Simulation summary

We ran r2SCAN on the (001) facet of CoNi2 (C2/c) (film thickness 12.0 Å) and found that its density of states within about 0.2 eV of the Fermi energy is 0.954 states/eV per atom, its near-E_F spin polarization is -71.45 % and its maximum atom-resolved spin moment is 2.077 Bohr magnetons.
We ran HSE06 on Ba2MgAu (P4/mmm) and found that its density of states within about 0.2 eV of the Fermi energy is 0.955 states/eV per atom.
We ran MGGAC on a (010) film of Hf3Pd2NiGaAl2 (~12 Å thick ({10-10} of the parent hexagonal lattice), outermost Pd replaced by Pt) and found that its density of states within about 0.2 eV of the Fermi energy is 0.506 states/eV per atom.
We ran rMS-RPBEl on a (010) film of Ru2PtGa3 (approx. thickness: 13 Å, orientation: {110} (parent cubic basis)) (remark: doubtful) and found that its density of states within about 0.2 eV of the Fermi energy is 0.422 states/eV per atom.